theta-Al$_2$O$_3$ (C2/m), nitrogen-nitrogen pair (N$_{\mathrm{O}}$–N$_{\mathrm{O}}$), charge +1, spin 1/2, on the O site with 3 Al at a mean 1.79 Å and the O site with 3 Al at a mean 1.79 Å, about C2h symmetry, nucleus: O with 3 Al at 1.76 to 1.88 Å, 2.96 Å from the atom with the most spin, mean of 4 alike
functional: DD-PBE0 on HSE06 geometries
remark: this charge is never the stable one
Fermi contact hyperfine coupling a$_{iso}$ of ¹⁷O: -0.64 MHz
¹⁷O anisotropic HFCC A$_{aniso}$ (A∥ = A$_{iso}$ + 2A_aniso): -1.14 MHz
¹⁷O C$_Q$: 2.77 MHz
N↑ − N↓ in the atom's Voronoi cell: 0.005 electrons

rutile SnO$_2$ (P4$_2$/mnm), nitrogen-zinc pair (N$_{\mathrm{O}}$–Zn$_{\mathrm{Sn}}$), charge -2, spin 1/2, about C2v symmetry, nucleus: O with 3 Sn at 2.06 to 2.09 Å, 2.96 Å from the atom with the most spin, mean of 4 alike
functional: DD-PBE0 on HSE06 geometries
Fermi contact hyperfine coupling a$_{iso}$ of ¹⁷O: -3.03 MHz
¹⁷O anisotropic HFCC A$_{aniso}$ (A∥ = A$_{iso}$ + 2A_aniso): -2.13 MHz
¹⁷O C$_Q$: 6.49 MHz
N↑ − N↓ in the atom's Voronoi cell: 0.011 electrons

monoclinic HfO$_2$, sulfur-vacancy pair (S$_{\mathrm{O}}$–V$_{\mathrm{O}}$), charge +1, spin 1/2, on the O site with 3 Hf at a mean 2.08 Å and the O site with 3 Hf at a mean 2.08 Å, about C1 symmetry, nucleus: O with 4 Hf at 2.10 to 2.29 Å, 2.15 Å from the atom with the most spin
functional: hybrid DFT (HSE06)
Fermi contact hyperfine coupling a$_{iso}$ of ¹⁷O: -8.29 MHz
¹⁷O anisotropic HFCC A$_{aniso}$ (A∥ = A$_{iso}$ + 2A_aniso): -4.01 MHz
¹⁷O C$_Q$: 0.80 MHz
η$_Q$: 0.53
N↑ − N↓ in the atom's Voronoi cell: 0.063 electrons
N$_s$↑ − N$_s$↓ in the atom's PAW sphere: 0.001 electrons

α-quartz SiO$_2$, gallium-lithium pair (Ga$_{\mathrm{Si}}$–Li$_{\mathrm{i}}$), charge -1, spin 1/2, about C1 symmetry, nucleus: O with 1 Si at 1.58 Å, 1 Li at 1.82 Å and 1 Ga at 2.01 Å, 2.01 Å from the atom with the most spin
functional: DD-PBE0 on HSE06 geometries
remark: this charge is never the stable one
Fermi contact hyperfine coupling a$_{iso}$ of ¹⁷O: -28.3 MHz
¹⁷O anisotropic HFCC A$_{aniso}$ (A∥ = A$_{iso}$ + 2A_aniso): -1.36 MHz
¹⁷O C$_Q$: -4.26 MHz
N↑ − N↓ in the atom's Voronoi cell: 0.011 electrons

ordered Hf$_{0.5}$Zr$_{0.5}$O$_2$ (Pc), tungsten-oxygen pair (W$_{\mathrm{Hf}}$–O$_{\mathrm{i}}$), polar orthorhombic phase, Hf and Zr in alternate (001) planes, charge +1, spin 1/2, about C1 symmetry, nucleus: O with 1 W at 2.04 Å, 2 Zr at 2.15 to 2.34 Å and 1 Hf at 2.49 Å, 2.57 Å from the atom with the most spin
functional: DD-PBE0 on HSE06 geometries
remark: this charge is never the stable one
Fermi contact hyperfine coupling a$_{iso}$ of ¹⁷O: -3.17 MHz
¹⁷O anisotropic HFCC A$_{aniso}$ (A∥ = A$_{iso}$ + 2A_aniso): -3.06 MHz
¹⁷O C$_Q$: -2.92 MHz
N↑ − N↓ in the atom's Voronoi cell: 0.013 electrons

zircon-type HfSiO$_4$, boron-fluorine pair (B$_{\mathrm{Si}}$–F$_{\mathrm{O}}$), charge +1, spin 1/2, about Cs symmetry, nucleus: O with 1 B at 1.43 Å and 2 Hf at 2.38 to 2.50 Å, with the most spin
functional: PBEsol on HSE06 geometries
Fermi contact hyperfine coupling a$_{iso}$ of ¹⁷O: -20.8 MHz
¹⁷O anisotropic HFCC A$_{aniso}$ (A∥ = A$_{iso}$ + 2A_aniso): -70.4 MHz
¹⁷O C$_Q$: -4.23 MHz
N↑ − N↓ in the atom's Voronoi cell: 0.467 electrons

monoclinic Ga$_2$O$_3$, strontium on the gallium site, charge 0, spin 1/2, on the Ga site with 6 O at a mean 2.00 Å, about C1 symmetry, nucleus: O with 3 Ga at 1.86 to 2.05 Å, 2.38 Å from the atom with the most spin
functional: r2SCAN on HSE06 geometries
remark: a lower, rearranged state exists; in a test radical the isotropic part was over 25% off the all-electron value
Fermi contact hyperfine coupling a$_{iso}$ of ¹⁷O: -75.7 MHz
¹⁷O anisotropic HFCC A$_{aniso}$ (A∥ = A$_{iso}$ + 2A_aniso): -51.8 MHz

B1 MgO, scandium-hydrogen pair (Sc$_{\mathrm{Mg}}$–H$_{\mathrm{i}}$), charge +1, spin 1/2, about C3v symmetry, nucleus: O with 1 H at 1.98 Å, 5 Mg at 2.08 to 2.23 Å and 1 Sc at 2.13 Å, 1.98 Å from the atom with the most spin, mean of 3 alike
functional: DD-PBE0 on HSE06 geometries
remark: this charge is never the stable one
Fermi contact hyperfine coupling a$_{iso}$ of ¹⁷O: -59.0 MHz
¹⁷O anisotropic HFCC A$_{aniso}$ (A∥ = A$_{iso}$ + 2A_aniso): -16.6 MHz
¹⁷O C$_Q$: 0.40 MHz
N↑ − N↓ in the atom's Voronoi cell: 0.095 electrons